NaTlCdTe2 in C2/m by PET-OMAD-S (machine-learned potential) -> wavenumber of the lowest-lying optical phonon at the Brillouin zone centre (negative if imaginary) 19.97 1/cm
KBeSb in P-6m2 by DFT (PBEsol) -> wavenumber of the lowest-lying optical phonon at the Brillouin zone centre (negative if imaginary) 95.22 1/cm
ordered Mg₀.₅Zn₀.₅Y in P4/mmm, No. 123 by vdW-DF2 -> wavenumber of the lowest-lying optical phonon at the Brillouin zone centre (negative if imaginary) 97.05 1/cm
AlGa₅P₂As₄ in R3, No. 146, uniaxial [11̄00] strain of +1.2% by DFT (PBEsol) -> wavenumber of the lowest-lying optical phonon at the Brillouin zone centre (negative if imaginary) 60.84 1/cm
GaAg₂Ca₃ in P4/mmm, No. 123 by DFT (PBEsol) -> wavenumber of the lowest-lying optical phonon at the Brillouin zone centre (negative if imaginary) 66.37 1/cm
Pd₂Ti in I4/mmm, No. 139, uniaxial ε_[001] = -3%, ε_⊥ = 0 by DFT (r2SCAN) -> wavenumber of the lowest-lying optical phonon at the Brillouin zone centre (negative if imaginary) 151.4 1/cm
NiSrSO₆ in P312, No. 149 by DFT (LDA) -> wavenumber of the lowest-lying optical phonon at the Brillouin zone centre (negative if imaginary) 135.8 1/cm
Na₂Se₅ in C2/m, No. 12 by DFT (PBEsol) -> wavenumber of the lowest-lying optical phonon at the Brillouin zone centre (negative if imaginary) 35.46 1/cm
CdPb₂S₃ in Immm, No. 71 by DFT (r2SCAN) -> wavenumber of the lowest-lying optical phonon at the Brillouin zone centre (negative if imaginary) -39.97 1/cm, average electronic part of the relative permittivity 11.53, n_avg (long-wavelength limit, mean over directions) 3.395
PbPtSbO₆ in P312, No. 149 by DFT (r2SCAN) -> wavenumber of the lowest-lying optical phonon at the Brillouin zone centre (negative if imaginary) 92.43 1/cm
SnCu₂Na₂Te₄ in C2/m, No. 12 by MACE-MPA-0 (machine-learned potential) -> wavenumber of the lowest-lying optical phonon at the Brillouin zone centre (negative if imaginary) 35.91 1/cm
GaCuPtMg in F4̄3m, No. 216 by PBEsol+SOC -> wavenumber of the lowest-lying optical phonon at the Brillouin zone centre (negative if imaginary) 95.28 1/cm